MS0 run on Mn3Pt2Fe3 (space group R-3m) (remark: not the ground state; doubtful: the run may have ended in a false, metastable or unconverged electronic or spin state) finished: magnetic moment per atom = 2.33 Bohr magnetons per atom
r²SCAN run on Mn3Si4 (space group I4/mmm), spins alternating (110) planes finished: magnetic moment per atom = 0.00 Bohr magnetons per atom
WC run on MnSn6 (space group Cmcm) finished: magnetic moment per atom = 0.44 Bohr magnetons per atom
PBEsol+SOC run on Hf2FeN (space group P6_3/mmc) finished: magnetic moment per atom = 0.17 Bohr magnetons per atom